| Compound | Symmetry | Functional | Real dielectric function ε1(633 nm) | Imaginary part of the dielectric function at 633 nm |
|---|---|---|---|---|
| Ca2RhIr3As4 | P-4m2 | r²SCAN | -4.9 | 15 |
| CaLaAgIn | F-43m | r²SCAN | -1.1 | 20 |
| Ta3Rh4Cu | Pmma | r²SCAN | 2.8 | 28 |
| YAg6Ge2 | P4/mmm | r²SCAN | -9.8 | 13 |
| HfZrBiP | P63mc | r²SCAN | 5.1 | 17 |
| Mn2Au | I4/mmm | r²SCAN | 8.7 | 19 |
| Cu5Zn4Al | P4/mmm | r²SCAN | -6.8 | 4.9 |
| CaNi4Ir | Cmmm | r²SCAN | -7.8 | 27 |
| LaRh6Ga12 | R-3m | r²SCAN | 2.4 | 18 |
| Ca8As5S | I-4 | r²SCAN+rVV10 | 7.6 | 0.19 |
| HfTi4Sn | P6/mmm | r²SCAN | 6.0 | 26 |
| Hf4VIr3 | I4/mmm | r²SCAN | 5.4 | 22 |
| BaPdCuIn | R3m | r²SCAN | -3.0 | 7.0 |
| Sr2PdPtAl4 | Amm2 | r²SCAN | -5.5 | 9.8 |
| Sr3Pt2Sn3 | Cmcm | r²SCAN | 0.76 | 13 |
| TmPt3 | Pm-3m | r²SCAN | 16 | 16 |
| Ti2Te3Se | Pm | r²SCAN+rVV10 | 3.8 | 7.4 |
| Sr5Pt2Au | I4/mcm | r²SCAN | -5.1 | 12 |
| HfNb2Ru5B2 | Cmmm | r²SCAN | 23 | 33 |
| Ti2AuAl | P4/mmm | r²SCAN | -1.5 | 15 |
| CrCo2GaC | P4/mmm | r²SCAN | 5.5 | 20 |
| Pd8Cu2Sb | C2/m | r²SCAN | -8.7 | 20 |
| Sr3Pt7Si2 | R-3m | r²SCAN | -7.9 | 12 |
| Y2NiIn2Sn4 | Cmmm | r²SCAN | -2.5 | 20 |